Simulation summary

BeTe (space group F-43m)
functional: PBEsol+U
calculated Eg: 1.9 eV
observed: band gap 2.8 eV (zinc blende, 300 K, indirect, optical reflection)

CsSrIrH6 (space group F-43m)
functional: LDA
calculated minimum vertical band gap: 2.809 eV

Y3Sc2GaN6 (space group P4/mmm), at the lattice parameters of Y3Sc2InN6
functional: r²SCAN+SOC
calculated minimum vertical band gap: 0.637 eV

KBC (space group P63/mmc)
functional: HSE06
V/N: 12 Å3/atom

MoHfTaC3 (space group Imm2)
functional: r²SCAN+SOC
E_f: -0.6 eV atom⁻¹

SrZrAs2O8 (space group C2/m)
functional: r2SCAN
remark: doubtful
me*: 0.99 m₀

Zn4SeS3Br4 (space group P1)
functional: TASK
directional harmonic mean hole mass ⟨1/mh*⟩⁻¹: 1.125 m₀

SrMgAl2Ge2 (space group P-3m1)
functional: PBEsol
remark: without LO-TO splitting
maximum zone-center phonon frequency (no LO-TO splitting): 286 cm^-1